First-principles data

[r²SCAN+rVV10] SrCa2Te3 (Immm), at 600 K: lattice thermal conductivity (a) = 3.2 W/(m K), lattice thermal conductivity (b) = 3.8 W/(m K), lattice thermal conductivity (c) = 3.0 W/(m K)
[DFT (r2SCAN)] tetragonal Ti₂Pt₂InBi (I-42d, no. 122), temperature: 300 K: lattice thermal conductivity = 8.5 W/(m K), isotopically pure lattice thermal conductivity = 8.5 W/(m K), lattice thermal conductivity in 100 nm grains = 3.9 W/(m K), lattice thermal diffusivity = 4.4 mm²/s, isochoric heat capacity = 1.92 MJ/(m³ K), heat capacity weighted anharmonic linewidth percent of frequency = 0.64
[DFT (r2SCAN)] Y2SiO4S (Pbcm), at 300 K: lattice thermal conductivity (a) = 3.0 W/(m K), lattice thermal conductivity (b) = 5.3 W/(m K), lattice thermal conductivity (c) = 3.2 W/(m K)
[DFT (r2SCAN)] monoclinic CaSeO₃ (calcium selenite) (P2₁/c, no. 14), temperature: 600 K: lattice thermal conductivity = 1.7 W/(m K), isotopically pure lattice thermal conductivity = 1.7 W/(m K), lattice thermal conductivity in 100 nm grains = 1.5 W/(m K), lattice thermal diffusivity = 0.62 mm²/s, isochoric heat capacity = 2.71 MJ/(m³ K), heat capacity weighted anharmonic linewidth percent of frequency = 6.0